RbSnH [P21/m]; r2SCAN; ⟨d_NN⟩ (Rb site, 3-fold coordination): 2.859 Å